Task: estimate the DFT (r2SCAN) result for Co2AsPS2 (space group Pm).
Answer: mixing energy relative to CoPS and CoAsS in the Pmn21 structure 10.71 meV atom⁻¹